rMS-RPBEl run on Y3PSe2 (P-3m1), (10-10) surface, 13.8 Å film finished: work function φ = 3.22 eV
DFT-PBEsol run on aluminium diboride (AlB2), (11-20)-cut slab, ~8 Å thick, outermost Al replaced by Zr finished: work function φ = 3.87 eV
r2SCAN+SOC run on cubic MgZrPtAg (F-43m), (110)-oriented surface, t_film = 9.3 Å finished: work function φ = 3.97 eV
optB86b-vdW run on V2MoMn (Fm-3m), (110) surface, 4.2 Å film finished: work function φ = 4.61 eV
DFT-r2SCAN run on rhombohedral BaCu2Al (R-3m), (10-10)-oriented surface, t_film = 7.4 Å finished: work function φ = 3.35 eV
DFT-r2SCAN run on FePt2Ni2 (R3m), (11-20) surface, 9.3 Å film finished: work function φ = 4.64 eV
DFT-HSE06 run on orthorhombic Y3IrO (Cmcm), (100)-oriented surface, t_film = 7.3 Å finished: work function φ = 3.07 eV
DFT-r2SCAN run on tetragonal Sn4SbAs2 (I-42m), (101)-oriented surface, t_film = 10.5 Å finished: work function φ = 4.45 eV
DFT-PBEsol run on cubic TaVRuAl (F-43m), (110)-oriented surface, t_film = 6.6 Å finished: work function φ = 4.67 eV
r2SCAN+rVV10 run on RhNi3Se8 (P-3m1), sheet, 1 layer finished: work function φ = 5.55 eV
MS0 run on tetragonal BaCo2Ge2 (I4/mmm), (100)-oriented surface, t_film = 4.0 Å (remark: doubtful) finished: work function φ = 4.39 eV
DFT-r2SCAN run on PdAgS4 (P2/c), (010) surface, 3.9 Å film finished: work function φ = 5.31 eV
rMS-RPBEl run on rhombohedral YZrP2 (R-3m), (10-10)-oriented surface, t_film = 7.7 Å finished: work function φ = 3.61 eV
TASK run on TiTaPtAl3 (Amm2), (110) surface, 8.2 Å film finished: work function φ = 3.94 eV
DFT-HSE06 run on GaSb (I-4m2), (100) surface, 10.9 Å film finished: work function φ = 4.47 eV; vs expt.: GaSb (F-43m): work function = 4 eV (single crystal, (100) face, p-type)
DFT-PBEsol run on SrRh2Zn (R-3m), (10-10) surface, 7.6 Å film finished: work function φ = 3.83 eV
DFT-r2SCAN run on HfNb2Ge (Cmcm), (001) surface, 4.1 Å film finished: work function φ = 4.10 eV
DFT-HSE06 run on trigonal TaMoSi2C4 (P3m1), (11-20)-oriented surface, t_film = 7.8 Å finished: work function φ = 4.47 eV
DFT-HSE06 run on Ta3Mo, (100)-cut slab, ~9 Å thick ({110} of the parent cubic lattice) finished: work function φ = 4.83 eV
r2SCAN+D3(BJ)-ATM run on rhombohedral Ti2Ta2Ru3Cu (R3m), (11-20)-oriented surface, t_film = 4.4 Å finished: work function φ = 4.33 eV
DFT-r2SCAN run on tetragonal RuPt (P4/mmm), (110)-oriented surface, t_film = 9.5 Å finished: work function φ = 5.30 eV
DFT-r2SCAN run on Mg4PtPdGe2, (11-20)-cut slab, approximately 9 Å thick (remark: doubtful) finished: work function φ = 4.14 eV
DFT-PBEsol run on hexagonal Y2Ni2Te (P-6m2), (11-20)-oriented surface, t_film = 8.0 Å finished: work function φ = 3.71 eV
DFT-r2SCAN run on FeCo6Ni2, (001)-cut slab, approximately 10 Å thick, indexed in the ordered unit cell, with Pt on the outermost Co sites finished: work function φ = 5.08 eV
SCAN+rVV10 run on trigonal RuCoCu2Al6 (P3m1), (11-20)-oriented surface, t_film = 8.2 Å finished: work function φ = 4.71 eV
DFT-HSE06 run on tetragonal Hf2TiSi2 (P4/mbm), (101)-oriented surface, t_film = 11.3 Å finished: work function φ = 3.75 eV
DFT-HSE06 run on rhombohedral Co2NiCu (R3m), (11-20)-oriented surface, t_film = 7.4 Å finished: work function φ = 4.20 eV
DFT-r2SCAN run on TiIrAu (C2/m), (100) surface, 17.4 Å film finished: work function φ = 4.74 eV
DFT-r2SCAN run on HfAgZn, (11-20)-cut slab, ~9 Å thick, outermost Ag replaced by Au finished: work function φ = 4.66 eV
DFT-PBEsol run on orthorhombic PtCu (Pmc2_1), (110)-oriented surface, t_film = 4.5 Å finished: work function φ = 5.43 eV
DFT-HSE06 run on cubic NiAlGe (F-43m), (110)-oriented surface, t_film = 7.9 Å finished: work function φ = 4.88 eV
DFT-r2SCAN run on tetragonal Fe3Co2 (I4/mmm), (001)-oriented surface, t_film = 7.0 Å finished: work function φ = 3.88 eV